Compound & Symmetry & System & Functional & Remark & Frequency at which the cumulative κ_L reaches 50% of its total [THz] & Phonon mean free path Λ corresponding to a normalized cumulative thermal conductivity of 50% [nm] \\
\hline
4H-SiC & - & silicon-site molybdenum, 4H, Si(k) site, neutral charge state, 2 unpaired electrons, defect concentration 1×10²⁰ cm⁻³, 300 K, RTA & HSE06 (partly with r2SCAN force constants) + T-matrix and Boltzmann transport & the same calculation in r2SCAN missed its lab check; leaves out scattering by the defect's spin or reorientation; from a small supercell, whose images affect the defect strongly & 2.6 & 890 \\
GaN & - & gallium-site iridium, +2 charge state, 1 × 10²⁰ defects per cm³, at 300 K within the relaxation time approximation, excluding scattering by free carriers & HSE06 (partly with r2SCAN force constants) + T-matrix and Boltzmann transport & the same calculation in r2SCAN missed its lab check on dopants that give free carriers; the defect's scattering is probably a little low; from a small supercell, whose images affect the defect strongly & 1.7 & 760 \\
monoclinic Ga₂O₃ & - & oxygen-site arsenic, threefold-coordinated O site with two tetrahedral Ga neighbors, -1 charge state, As displaced off-site, free-carrier scattering neglected, defect concentration 1×10²⁰ cm⁻³, T = 300 K, RTA & r2SCAN + T-matrix and Boltzmann transport & this method missed its lab check on dopants that give free carriers; the defect's scattering is probably a little low & 2.0 & 84 \\
alpha-Al2O3 & R-3c & Sn on Al's site, charge -1, no free-carrier scattering, 1e20 defects/cm³, 300 K, relaxation-time approximation & PBEsol (partly with r2SCAN force constants) + T-matrix and Boltzmann transport & the same calculation in r2SCAN missed its lab check on dopants that give free carriers; the defect's scattering is probably a little low; may not be converged in the phonon mesh & 5.0 & 32 \\
AlN & - & aluminum-site germanium, +1 charge state, 1 × 10²⁰ defects per cm³, at 300 K within the relaxation time approximation, excluding scattering by free carriers & HSE06 (partly with r2SCAN force constants) + T-matrix and Boltzmann transport & the same calculation in r2SCAN missed its lab check on dopants that give free carriers; the defect's scattering is probably a little low & 3.6 & 390 \\
rhombohedral ZnInGaO₄ & R3m & indium-site niobium, ordered model, q = +2, n_def = 1×10²⁰ cm⁻³, T = 300 K, BTE-RTA without phonon-carrier scattering & HSE06 (partly with r2SCAN force constants) + T-matrix and Boltzmann transport & the same calculation in r2SCAN missed its lab check on dopants that give free carriers; the defect's scattering is probably a little low; the change in the bonds probably reaches beyond the atoms calculated; the real, disordered material conducts heat much less well & 1.4 & 210 \\
Si & - & substitutional beryllium atom, -2 charge state, 1 × 10²⁰ defects per cm³, at 300 K within the relaxation time approximation, excluding scattering by free carriers & HSE06 (partly with r2SCAN force constants) + T-matrix and Boltzmann transport & the same calculation in r2SCAN missed its lab check on dopants that give free carriers & 2.3 & 810 \\
zinc-blende GeSi & F-43m & Ni on Si's site, ordered model, neutral, 1e20 defects/cm³, 300 K, relaxation-time approximation & r2SCAN + T-matrix and Boltzmann transport & this method missed its lab check; rough, as its electronic state depends on the k-points; the real, disordered material conducts heat much less well & 3.1 & 45 \\
cubic BN & F-43m & boron-site copper, -2 charge state, 1 × 10²⁰ defects per cm³, at 300 K within the relaxation time approximation, excluding scattering by free carriers & HSE06 (partly with r2SCAN force constants) + T-matrix and Boltzmann transport & the same calculation in r2SCAN missed its lab check on dopants that give free carriers; the defect's scattering is probably a little low; from a small supercell, whose images affect the defect strongly & 10 & 120 \\
cubic BAs & F-43m & Ti on B's site, neutral, 1 unpaired electron, Ti relaxed off the site, like an interstitial beside a vacancy, 1e20 defects/cm³, 300 K, relaxation-time approximation & PBEsol (partly with r2SCAN force constants) + T-matrix and Boltzmann transport & the same calculation in r2SCAN missed its lab check; leaves out scattering by the defect's spin or reorientation; rough, as its electronic state depends on the k-points; sensitive to a small gap between the defect's levels & 1.1 & 2400 \\
C & Fd-3m & Ge on C's site, neutral, 1e20 defects/cm³, 300 K, relaxation-time approximation & r2SCAN + T-matrix and Boltzmann transport & this method missed its lab check & 6.7 & 220 \\
GaAs & - & arsenic-site germanium, -1 charge state, 1 × 10²⁰ defects per cm³, at 300 K within the relaxation time approximation, excluding scattering by free carriers & r2SCAN + T-matrix and Boltzmann transport & this method missed its lab check on dopants that give free carriers; the defect's scattering is probably a little low; the change in the bonds probably reaches beyond the atoms calculated & 1.7 & 200 \\
MgO & Fm-3m & Mn on Mg's site, neutral, 5 unpaired electrons, 1e20 defects/cm³, 300 K, relaxation-time approximation & HSE06 (partly with r2SCAN force constants) + T-matrix and Boltzmann transport & the same calculation in r2SCAN missed its lab check; leaves out scattering by the defect's spin or reorientation & 6.3 & 31 \\
ZnO & - & vacancy on the Zn sublattice, -2 charge state, 1 × 10²⁰ defects per cm³, at 300 K within the relaxation time approximation, excluding scattering by free carriers & HSE06 (partly with r2SCAN force constants) + T-matrix and Boltzmann transport & the same calculation in r2SCAN missed its lab check on dopants that give free carriers; the defect's scattering is probably a little low; a lower structure may have been missed; this charge state may not be the stable one; rough, as an atom is too loosely held to be harmonic & 1.8 & 98 \\